Calculations on Ta on Al's site in α-Al2O3 (R-3c) (charge -3, spin 1/2, about C1 symmetry, nucleus: Ta with 6 O at 2.10 to 2.24 Å, part of the defect and with the most spin) with r²SCAN on HSE06 geometries (remark: this charge is never the stable one) yield a N↑ − N↓ in the atom's Voronoi cell of 0.650 electrons.
With PBE0-D3(BJ)//ωB97X-D3(BJ), we obtain for the gas-phase protolysis TaH3Cp2 + HI → TaH3CpI + CpH (remark: the same calculation in ωB97M-V missed its lab check on transition metals' reaction enthalpies) a H(products) − H(reactants) at 298 K of 80.1 kJ mol⁻¹.
With PBEsol at r²SCAN's lattice, we obtain for the N-H pair (N$_{\mathrm{O}}$–H$_{\mathrm{i}}$) in rutile GeO$_2$ (P4$_2$/mnm, tetragonal) (charge +1, Cs symmetry, local vibrational mode: the 3rd highest of 3, a bend or wag of H across its bond to O) a harmonic frequency of 934 cm^-1.
With PBEsol on HSE06 geometries, we obtain for N on O's site next to N on O's site in rutile SnO2 (P42/mnm) (charge +1, spin 1/2, about C1 symmetry, nucleus: Sn with 5 O at 2.05 to 2.10 Å and 1 N at 2.17 Å, 2.95 Å from the atom with the most spin) (remark: this charge is never the stable one; the isotropic part lacks core polarization) an isotropic ¹¹⁹Sn hyperfine coupling constant A$_{iso}$ of -466 MHz and an anisotropic ¹¹⁹Sn hyperfine coupling constant b (A∥ = a + 2b) of -21.8 MHz.
Calculations on the reaction Mg(C5H5)2(g) + H* → MgC5H5* + C5H6(g) (exchange with a surface group; the molecule's C atom bonds to the surface group's H atom, and the rest of the molecule stays on the surface) at a surface N atom on hydrogen-terminated GaN(000-1) surface (H on three top atoms in four, 1.05 nm² cell) with RPBE//r²SCAN+rVV10 (remark: not checked against measurements; a lower path may exist) yield a ΔE‡ (largest minimum-to-saddle-point energy rise) of 1.42 eV.
With RPBE, we obtain for a single Ru adatom on Ru(0001) with a quarter monolayer of I (remark: the same calculation in r2SCAN+rVV10 missed its lab check on metal adatoms; functionals disagree on its spin; the added element's arrangement is assumed) an adsorption energy referenced to the isolated gas-phase atom (negative if bound) of -4.285 eV.
With LC-ωPBE-D3(BJ)/SMD//B3LYP-D4, we obtain for cleavage of the Si–C bond of Si(OSiH$_3$)(OH)$_2$–CH$_3$, a molecular model of a low-κ organosilicate dielectric, by a pair of HF molecules in water (3 further explicit waters, etchant at 1 mol/L, its parts already together, associative path) (remark: this method missed its lab check; the change with temperature is unreliable) a log10 of the reaction rate per bond in 1/s from the Eyring equation at 80 °C with the preassociated etchant complex at 1 M of -14.5.
Calculations on SiH$_2$Cl$_2$* scission to SiHCl$_2$* + H* over Ni-terminated δ-phase Ni$_2$Si (100) (lattice axes b < a < c) carrying 2.9 preadsorbed PF$_3$ per nm² (1.05 nm² cell) with RPBE//rev-vdW-DF2 (remark: not checked against measurements; the layer rearranges into a higher form than its reference, and a lower one may exist; it may split as it lands) yield an energy of reaction with all species adsorbed separately of -0.27 eV.
Calculations on the etch step (*Ge)2(*GeH)Ge(SH) + HF(g) → (*Ge)2(*GeH)GeF + H2S(g) (HF replacing SH) on (2×1)-reconstructed Ge(100) surface with one SH/H pair on every dimer and all SH on the same side of the row (at the Ge that starts bonded to S at 2.27, Ge at 2.45, Ge at 2.46 and Ge at 2.51 Å, whose 2.27 Å bond breaks, 1.28 nm² cell) with transition-state theory on r²SCAN+rVV10 (remark: this method missed its lab check on barriers) yield a log10 of the rate of passage through the TS in s⁻¹ per free site from the gas-phase reactant at 1 Torr and 25 °C of -7.7, a log10 of the rate of passage through the TS in s⁻¹ per free site from the gas-phase reactant at 1 Torr and 250 °C of -3.2, a log10 of the rate of passage through the TS in s⁻¹ per free site from the gas-phase reactant at 1 Torr and 600 °C of -0.7, a log base 10 of the per-second reaction rate constant of the adsorbed species at 25 °C of -5.9, a log base 10 of the per-second reaction rate constant of the adsorbed species at 250 °C of 2.0 and a log base 10 of the per-second reaction rate constant of the adsorbed species at 600 °C of 6.2.
Calculations on the ligand transfer F* + AlCl2(CH3) → Cl* + AlFCl(CH3), which hands Cl to a top Mg atom (originally bonded to 5 F) on (110) MgF$_2$ (1.58 nm² cell) with rev-vdW-DF2//r²SCAN+rVV10 (remark: not checked against measurements) yield an E$_{ads}$ of the reactant prior to reaction (more negative = stronger binding) of -1.93 eV.
Calculations on the second transition state in the aqueous cleavage of the Si-O bond of Si(CH3)2-O in the ring Si(CH3)2O(SiH2O) (a cluster model of a low-k organosilicate) by F⁻ (3 further explicit waters, etchant at 1 mol/L, associative path; at this point: Si-O breaks) with ωB97M-V/SMD//B3LYP-D4 yield a Si–O(leaving group) Wiberg bond index of 0.27, an IAO partial charge of the central Si of 1.70 e and an IAO charge on the leaving O of -1.14 e.
Calculations on the band of the torsion of CH3 bonded to three Mo (one mode per cell) at the reacting site after the step InMe3 → InMe2* + Me* on uncovered (110) face of molybdenum (1.1 nm² cell) with rev-vdW-DF2 (remark: not checked against measurements; the product may have lower forms) yield an infrared intensity per cell for polarization perpendicular to the surface of 0.8 km/mol.
Calculations on Hf$_{0.5}$Zr$_{0.5}$O$_2$ in the tetragonal P42/nmc structure with Ta replacing 12.5% of the cations and N replacing 6.25% of the anions (stress-free, one quasi-random Hf14Zr14Ta4O60N4 cell) with r²SCAN+rVV10 yield an average effective coordination number of Ta of 5.4, a mean bond length of tantalum atoms of 2.007 angstrom, an average effective coordination number of Hf of 6.6, a mean bond length of hafnium atoms of 2.135 angstrom, an average effective coordination number of Zr of 6.6 and a mean bond length of zirconium atoms of 2.150 angstrom.
With optB86b-vdW, we obtain for 4-layer InSe with stacking sequence AbbA-BccB-CaaC-AbbA (sites lettered from the bottom, anions in capitals) (remark: not checked against measurements; sensitive to the choice of valence shells) an interlayer binding energy per interface of 18.83 meV/Å^2.
Calculations on Zn on Al's site in rhombohedral LaAlO3 (R-3c) (in its lowest form at each charge) with DD-r²SCAN (remark: rough, as the host's stress is far from linear; not checked against measurements) yield a pressure coefficient of the (+1/0) charge transition level with respect to the valence band edge of 10 meV/GPa and a pressure coefficient of E$_C$ − ε(+1/0) of -19 meV/GPa.
Calculations on the band of the torsion of OH bonded to Si (one mode per cell) at the reacting site before the step O-HfI3* + H → O-HfI2* + HI (earlier: HfI4 binds at O-H and loses I as HI) on α-cristobalite SiO$_2$(101) surface with 4.9 single silanol groups per nm² (1.6 nm² cell) with DFT (PBEsol) (remark: such values missed their lab check in r2SCAN+rVV10) yield a harmonic vibrational frequency of 477 cm^-1.